Computed values

HfTiH4 [P4/mmm]; TPSS (remark: doubtful: it includes the strain energy of another functional's geometry); ΔE$_{mix}$ vs. I4/mmm TiH$_{2}$ and I4/mmm HfH$_{2}$: -1.028 meV/atom